- TiMo$_{3}$Ga$_{2}$C$_{2}$ (P3m1): PBEsol bulk modulus K 196 GPa